Computed values

crystal	symmetry	case	method	remark	substitution energy [eV]
CsCl-type RhIn	Pm-3m	Cd substituting for Rh, 1 in 16	optPBE-vdW	doubtful: it includes the strain energy of another functional's geometry	1.9